Simulation summary

| compound | symmetry | method | mean electron effective mass [electron masses] |
|---|---|---|---|
| monoclinic InKP₂S₇ | C2 | DFT (r2SCAN) | 2.20 |
| Ac2NTeF | I-4m2 | r2SCAN+rVV10 | 0.49 |
| orthorhombic BrCoO₂Ra | Cmcm | r2SCAN+U | 2.10 |
| BaSm2O4 | Pnma | DFT (r2SCAN) | 0.70 |
| monoclinic Cl₅Cs₂Rb₃ | C2/m | r2SCAN+rVV10 | 0.47 |
| triclinic C₁₄H₉ClF₂O₂S | P1̄ | r2SCAN+rVV10 | 5.60 |
| CsBiVI6 | P312 | r2SCAN+U+rVV10 | 2.30 |
| KIn(BF4)2 | P-3 | DFT (r2SCAN) | 0.90 |